With DFT-PBE, we obtain for orthorhombic BaPbSn2O6 (space group #38) ((001) plane strained biaxially by +0.5%) a hole mass (harmonic mean over directions) of 1.432 m_e.
With DFT-PBE, we obtain for tetragonal ZrTi3NbN5 (space group #107) ((001) plane strained biaxially by +1.5%) a volume of 11 Å³ per atom.
With SevenNet-l3i5 (machine-learned potential), we obtain for tetragonal KNaTa2Se6 (space group #123) a volume of 27 Å³ per atom.
Calculations on rhombohedral CdMg4S4Te (space group #160) with PET-OMat-S (machine-learned potential) yield a shear modulus (Hill average) of 16.14 GPa, a Young's modulus (Hill average) of 43.52 GPa, an elastic constant C11 of 68.69 GPa, an elastic constant C12 of 36.50 GPa, an elastic constant C13 of 34.95 GPa and an elastic constant C33 of 79.89 GPa.
Calculations on PtSi (space group Pnma) (on the lattice of TiSi) with DFT (LDA) yield a mean distance to the nearest neighbour of 2.409 Å and a mean distance from the Pt site to its 7 nearest neighbours of 2.551 Å.
With vdW-DF-cx, we obtain for hexagonal HfVAlC (space group #187) (P3m1 ordered phase, 0% dissimilar pairs) (remark: doubtful: it includes the strain energy of another functional's geometry) an energy relative to the P-3m1 order with 0% unlike pairs of 5.999 meV/atom.
Calculations on orthorhombic TaAg (space group #65) (in the WAg lattice) with AM05 yield a density of states within about 0.2 eV of the Fermi level of 0.628 states/eV per atom and a mean Fermi velocity of 6.109 10⁵ m/s.
Calculations on orthorhombic potassium trisulfide (space group #36) ((001) plane strained biaxially by +3%) with HSE06@PBE yield a calculated band gap of 2.3 eV.
With AM05, we obtain for rhombohedral Ag3PSe3 (space group #161) a calculated band gap of 0.9 eV.
With DFT-PBEsol, we obtain for tetragonal WMoO6 (space group #99) ((001) plane strained biaxially by -1%) (remark: doubtful: the gap is so narrow that the bands may be crossed or inverted) a calculated band gap of 0.1 eV.
With PET-OMAD-S (machine-learned potential), we obtain for tetragonal TiCoCu2 (space group #99) (P = 1.5 GPa) a volume of 12 Å³ per atom.
With DFT-PBE, we obtain for cubic ZrW2 (space group #227) ((001) biaxial strain, ε∥ = -3.6%, ε⊥ = 0) a lowest optical phonon at the zone centre (negative if imaginary) of 134.9 cm⁻¹.
With DFT-PBE, we obtain for Cu4SnSiO8 (space group P2/m) a density of 5.869 g/cm³, a mean distance to the nearest neighbour of 1.918 Å, a lattice constant a of 5.185 Å, a lattice constant b of 2.935 Å, a lattice constant c of 9.883 Å and a β of the conventional cell of 95.67 °.
With DFT-PBEsol, we obtain for rhombohedral La2FeAlO6 (space group #148) ((0001) plane strained biaxially by +1.6%) (remark: doubtful: the cells may be in different spin or electronic states, so their differences needn't come from the stated change) a lattice constant c of 13.00 Å, a density of 6.805 g/cm³, a mean distance to the nearest neighbour of 2.016 Å, a shortest distance from Al to its first shell of neighbours of 1.899 Å, a longest distance from Al to its first shell of neighbours of 1.899 Å and a strain normal to the (0001) plane of 0.042 %.
Calculations on Li3LaBi2 (space group P-3m1) (-2% biaxial strain in the (0001) plane) with RPBE (remark: without LO-TO splitting) yield a highest zone-center phonon frequency of 355 cm⁻¹.
Calculations on In2Ga2Se3Te (space group P3m1) with HSE03 yield a calculated band gap of 0.5 eV.
With PBE+U, we obtain for Eu2Ni3Ge2 (space group Pmma) a largest spin moment on one atom of 6.750 μB.
Calculations on SrPt2 (space group Fd-3m) with DFT-PBEsol yield a density of states within about 0.2 eV of the Fermi level of 0.679 states/eV per atom, a shear modulus (Hill average) of 59.40 GPa, a Young's modulus (Hill average) of 155.7 GPa, an elastic constant C11 of 200.1 GPa, an elastic constant C12 of 105.3 GPa and an elastic constant C44 of 69.10 GPa.
Calculations on IrCo7 (space group P-6m2) (+3% biaxial strain in the (0001) plane, other dimensions held) with DFT-PBE yield a net magnetic moment of 1.5 μB per atom.
Calculations on t-zirconia ([110] axis strained uniaxially by +1%) with DFT (LDA) yield a calculated smallest direct gap of 3.977 eV. As measured, ZrO2 (tetragonal, P42/nmc) has a smallest direct gap of 5.87 eV (film, nanostructure, 5 nm layers in Al2O3 nanolaminate, Al2O3 absorption subtracted, optical transmission and reflection).
Calculations on tetragonal Nb2RuCu (space group #123) ([001] axis strained uniaxially by -2%) with DFT-r2SCAN yield a density of states within about 0.2 eV of the Fermi level of 0.737 states/eV per atom, a mean Fermi velocity of 3.091 10⁵ m/s, an energy relative to the unstrained cell of 1.792 meV/atom and a uniaxial stress, positive in tension of -1.752 GPa.
With rev-vdW-DF2, we obtain for hexagonal WSeTe (space group #187) ((0001) plane strained biaxially by +1.5%) a mean electron effective mass of 0.45 electron masses.
With DFT-PBE, we obtain for rhombohedral LiTaN2 (space group #166) a volume of 13 Å³ per atom.
Calculations on cubic potassium hexabromorhenate (space group #225) ((111) plane strained biaxially by +2%) with revTPSS (remark: not the ground state) yield a calculated band gap of 1.1 eV.